compound  symmetry  system  method  remark  result
rutile SnO2  No. 136  Y replacing Sn (Y_Sn), charge 0, spin 1/2, about Cs symmetry, nucleus: Sn with 6 O at 2.06 to 2.08 Å, 4.74 Å from the atom with the most spin, mean of 2 alike  hybrid DFT (HSE06)  -  ∫(ρ↑ − ρ↓) dV over the atom's Voronoi cell 0.000 electrons; d-orbital spin population in the atom's PAW sphere 0.001 electrons
alpha-Al2O3  No. 167  Re replacing Al (Re_Al), charge +2, spin 1, about C1 symmetry, nucleus: Re with 6 O at 1.88 to 2.00 Å, part of the defect and with the most spin  r²SCAN on HSE06 geometries  -  ∫(ρ↑ − ρ↓) dV over the atom's Voronoi cell 1.432 electrons
A-La2O3  -  F-Sr pair (F_O–Sr_La), charge +1, spin 1/2, on the O site with 6 La at a mean 2.73 Å, about C1 symmetry, nucleus: La with 7 O at 2.31 to 2.83 Å, 2.83 Å from the atom with the most spin  hybrid DFT (HSE06)  a lower, rearranged state exists  ∫(ρ↑ − ρ↓) dV over the atom's Voronoi cell -0.002 electrons; PAW-sphere p spin population of the atom 0.001 electrons; d-orbital spin population in the atom's PAW sphere -0.002 electrons; f-orbital spin population in the atom's PAW sphere 0.001 electrons
monoclinic ZrO2  -  Nb-Si pair (Nb_Zr–Si_Zr), charge -1, spin 1, about C1 symmetry, nucleus: Nb with 7 O at 2.15 to 2.30 Å, part of the defect and with the most spin  r²SCAN on HSE06 geometries  -  ∫(ρ↑ − ρ↓) dV over the atom's Voronoi cell 1.431 electrons
HfZrO4  Pc  Co on Hf's site, polar orthorhombic phase, Hf and Zr in alternate (001) planes, charge -3, spin 1, about C1 symmetry, nucleus: Hf with 8 O at 2.03 to 2.88 Å, 4.7 Å from the atom with the most spin  r²SCAN on HSE06 geometries  -  ∫(ρ↑ − ρ↓) dV over the atom's Voronoi cell 0.000 electrons
rutile TiO2  P42/mnm  Al on Ti's site next to F on O's site, charge -1, spin 1/2, about C1 symmetry, nucleus: Ti with 6 O at 1.98 to 2.04 Å, with the most spin  DD-PBE0 on HSE06 geometries  -  ∫(ρ↑ − ρ↓) dV over the atom's Voronoi cell 0.600 electrons
diamond cubic Si  No. 227  Cl at an interstitial site (Cl_i), charge 0, spin 1/2, about C2 symmetry, nucleus: Si with 4 Si at 2.36 Å, 5.04 Å from the atom with the most spin, mean of 2 alike  DD-PBE0 on HSE06 geometries  the cell is far too small for this state; sensitive to the k-mesh  ∫(ρ↑ − ρ↓) dV over the atom's Voronoi cell 0.004 electrons
β-Si3N4  -  Hf-vacancy pair (Hf_Si–Va_N), charge -2, spin 1/2, on the N site with 3 Si at a mean 1.74 Å, about Cs symmetry, nucleus: Si with 4 N at 1.68 to 1.75 Å, 3.03 Å from the atom with the most spin, mean of 2 alike  DD-PBE0 on HSE06 geometries  -  ∫(ρ↑ − ρ↓) dV over the atom's Voronoi cell 0.003 electrons
hafnium oxide (HfO2)  No. 29  Al-Sc pair (Al_Hf–Sc_Hf), charge -1, spin 1/2, about C1 symmetry, nucleus: Sc with 7 O at 2.04 to 2.57 Å, part of the defect, 2.57 Å from the atom with the most spin  PBEsol on HSE06 geometries  this charge is never the stable one; the electron may be partly the host's own  ∫(ρ↑ − ρ↓) dV over the atom's Voronoi cell -0.002 electrons
cubic diamond (C)  -  Mg-C pair (Mg_C–C_i), charge -1, spin 1/2, about Cs symmetry, nucleus: C with 4 C at 1.50 to 1.56 Å, 2.17 Å from the atom with the most spin, mean of 2 alike  r²SCAN on HSE06 geometries  -  ∫(ρ↑ − ρ↓) dV over the atom's Voronoi cell 0.035 electrons
cubic Y2O3  Ia-3  Ca on Y's site next to F on O's site, charge +1, spin 1/2, on the Y site with 6 O at a mean 2.28 Å, about C1 symmetry, nucleus: Y with 6 O at 2.22 to 2.31 Å, 2.31 Å from the atom with the most spin  DD-PBE0 on HSE06 geometries  -  ∫(ρ↑ − ρ↓) dV over the atom's Voronoi cell -0.011 electrons
4H-SiC  -  As-Mg pair (As_Si–Mg_Si), 4H polytype, charge +1, spin 1, on the hexagonal site of Si and the quasi-cubic site of Si, about Cs symmetry, nucleus: Si with 4 C at 1.86 to 1.90 Å, 1.86 Å from the atom with the most spin  hybrid DFT (HSE06)  -  ∫(ρ↑ − ρ↓) dV over the atom's Voronoi cell 0.003 electrons; s-projected spin magnetization within the atom's PAW sphere -0.003 electrons; PAW-sphere p spin population of the atom -0.008 electrons; d-orbital spin population in the atom's PAW sphere 0.011 electrons
α-GaN  -  Fe-Be pair (Fe_Ga–Be_i), charge +1, spin 2, about Cs symmetry, nucleus: N with 1 Be at 1.65 Å, 3 Ga at 1.98 to 2.03 Å and 1 Fe at 2.19 Å, 2.19 Å from the atom with the most spin, mean of 2 alike  r²SCAN on HSE06 geometries  -  ∫(ρ↑ − ρ↓) dV over the atom's Voronoi cell 0.064 electrons
quartz (SiO2)  No. 154  Ge-K pair (Ge_Si–K_i), charge 0, spin 1/2, about C1 symmetry, nucleus: Si with 4 O at 1.60 to 1.65 Å, 3.3 Å from the atom with the most spin  DD-PBE0 on HSE06 geometries  this charge is never the stable one  ∫(ρ↑ − ρ↓) dV over the atom's Voronoi cell 0.003 electrons
zinc-blende SiGe  F-43m  Mn on Si's site, an ordered alloy, charge 0, spin 3/2, about C3v symmetry, nucleus: Si with 4 Ge at 2.37 to 2.40 Å, 4.01 Å from the atom with the most spin, mean of 3 alike  hybrid DFT (HSE06)  may be spin-contaminated; sensitive to the k-mesh  ∫(ρ↑ − ρ↓) dV over the atom's Voronoi cell 0.005 electrons; s-projected spin magnetization within the atom's PAW sphere 0.003 electrons; PAW-sphere p spin population of the atom 0.004 electrons; d-orbital spin population in the atom's PAW sphere -0.001 electrons
sinoite (Si2N2O)  -  Al-B pair (Al_Si–B_Si), charge -1, spin 1/2, about C1 symmetry, nucleus: Al with 1 O at 1.71 Å and 3 N at 1.80 to 1.90 Å, part of the defect, 1.9 Å from the atom with the most spin  hybrid DFT (HSE06)  -  ∫(ρ↑ − ρ↓) dV over the atom's Voronoi cell 0.000 electrons; s-projected spin magnetization within the atom's PAW sphere -0.003 electrons; PAW-sphere p spin population of the atom -0.005 electrons; d-orbital spin population in the atom's PAW sphere 0.002 electrons
zinc-blende GaP  F-43m  Si on Ga's site next to a vacancy of Ga, charge +1, spin 3/2, about Cs symmetry, nucleus: P with 4 Ga at 2.36 to 2.37 Å, 3.79 Å from the atom with the most spin  DD-PBE0 on HSE06 geometries  the ground state is unsure  ∫(ρ↑ − ρ↓) dV over the atom's Voronoi cell 0.050 electrons
bixbyite In2O3  -  Ag replacing In (Ag_In), charge +1, spin 1/2, on the In site with 6 O at a mean 2.18 Å, about Ci symmetry, nucleus: In with 6 O at 2.13 to 2.22 Å, 3.87 Å from the atom with the most spin, mean of 2 alike  PBEsol on HSE06 geometries  -  ∫(ρ↑ − ρ↓) dV over the atom's Voronoi cell 0.002 electrons
HfSiO4  I41/amd  Al on Si's site next to F on O's site, charge +1, spin 1/2, about C1 symmetry, nucleus: Si with 4 O at 1.63 Å, 3.28 Å from the atom with the most spin  hybrid DFT (HSE06)  -  ∫(ρ↑ − ρ↓) dV over the atom's Voronoi cell -0.001 electrons; PAW-sphere p spin population of the atom -0.001 electrons
diamond-cubic Ge  No. 227  substitutional Cu dopant (Cu_Ge), at the measured lattice, charge 0, spin 1/2, about Cs symmetry, nucleus: Ge with 4 Ge at 2.45 to 2.48 Å, 3.95 Å from the atom with the most spin, mean of 2 alike  hybrid DFT (HSE06)  probably depends on the cell's size; sensitive to the k-mesh  ∫(ρ↑ − ρ↓) dV over the atom's Voronoi cell 0.016 electrons; s-projected spin magnetization within the atom's PAW sphere 0.001 electrons; PAW-sphere p spin population of the atom 0.009 electrons